First-principles data

crystal; symmetry; functional; remark; result
Ca2IrGa2; C2/m; r²SCAN; -; resistivity times mean free path along worst axis 55.2 ×10⁻¹⁶ Ω m²
SmTb2YN4; P2/m; HSE06; 4f levels left out; calculated band gap 0.81 eV